DFT results

ZnZr₂Y (P4mm, No. 99); HSEsol; D(E) averaged from about 0.4 eV below to about 0.4 eV above EF 0.797 states/eV per atom
RuNb₈ (I4/mmm, No. 139); DFT (r2SCAN); mass density 8.967 g/cm³; mean NN distance 2.795 Å; lattice constant a 9.783 Å; unit cell dimension c 3.267 Å; average distance from Nb to its 8 nearest neighbors 2.832 Å
NaPdO6I (P312); DFT (PBEsol); static εr 8.6
HgCa₂Br₆ (C2/m, No. 12), 2D slab, 2-layer-thick film; r2SCAN+D3(BJ); electron effective mass 0.58 m_e